{"formula": "tetragonal LiCuO", "sg": "I4/mmm, No. 139", "xc": "hybrid DFT (HSE06)", "net spin moment [Bohr magnetons per atom]": 0.00}